DFT results

| Compound | Space group | System | Functional | Average DOS within approximately ±0.4 eV of the Fermi level [states/eV per atom] |
|---|---|---|---|---|
| GaIn<sub>3</sub>P<sub>2</sub>Sb<sub>2</sub> | Pm | Al atom occupying an In lattice site (site 1 of 3), 1 out of 12 | r2SCAN+rVV10+SOC | 0.080 |